Calculated properties

PBEsol run on Hf₄N₂AsS (P-6m2) finished: reflectance (589 nm) = 53.84 %, n at 589 nm = 2.995, imaginary part of the refractive index at 589 nm = 3.161, n at 193 nm = 2.119, imaginary part of the refractive index at 193 nm = 1.500
r²SCAN+D3(BJ) run on MgGeN2 (R-3m) finished: atomic volume = 9.3 Å^3/atom
HSE06 run on CaAc₂O₄ (calcium actinium oxide) (I4/mmm) finished: theoretical E_g (direct) = 4.065 eV
r2SCAN run on sodium hexafluoroiridate(IV) (P-31m), at 15 GPa (remark: doubtful: the run may have ended in a false, metastable or unconverged electronic or spin state) finished: atomic volume = 10.9 Å^3/atom